1. β-N₄Si₃, N on the Si site, charge -2, spin 1/2, about C1 symmetry, nucleus: N with 2 N at 1.42 to 1.43 Å, part of the defect and with the most spin: r²SCAN on HSE06 geometries quadrupole coupling eQVzz/h of ¹⁴N 4.79 MHz, net spin on the atom (in its Voronoi cell) 0.642 electrons
2. w-AlN, Al on the N site, charge +1, spin 3/2, about C3v symmetry, nucleus: N with 4 Al at 1.88 to 1.89 Å, 2.95 Å from the atom with the most spin, mean of 3 alike: r²SCAN on HSE06 geometries quadrupole coupling eQVzz/h of ¹⁴N 0.38 MHz, net spin on the atom (in its Voronoi cell) 0.098 electrons
3. wurtzite GaN in P6₃mc, hexagonal, B-B pair (B(Ga)–B(Ga)), charge +1, spin 1/2, about C1 symmetry, nucleus: N with 1 B at 1.60 Å and 2 Ga at 2.00 to 2.01 Å, with the most spin: r²SCAN on HSE06 geometries quadrupole coupling eQVzz/h of ¹⁴N 3.74 MHz, net spin on the atom (in its Voronoi cell) 0.803 electrons
4. h-BN in P63/mmc, C on N's site, at the measured lattice, charge 0, spin 1/2, about D3h symmetry, nucleus: N with 3 B at 1.44 to 1.45 Å, 2.54 Å from the atom with the most spin, mean of 6 alike: r²SCAN on HSE06 geometries quadrupole coupling eQVzz/h of ¹⁴N -0.48 MHz, net spin on the atom (in its Voronoi cell) 0.026 electrons